First-principles data

Q: What does r2SCAN+rVV10 give for Tl$_{3}$Er$_{2}$ScTe$_{6}$ (C2/m, monoclinic)?
A: The effective mass of electrons along the crystallographic a axis is 0.45 mₑ, the effective electron mass in the b direction is 0.54 mₑ and the m$_{e}$* (⊥ ab) is 12 mₑ.

Task: estimate the r2SCAN+rVV10 result for Cs6H3ClF2 (C2/m).
Answer: effective electron mass in the b direction 0.47 mₑ, m$_{e}$* (15° from [101]) 0.59 mₑ and m$_{e}$* (26° from [10$\bar{1}$]) 1.2 mₑ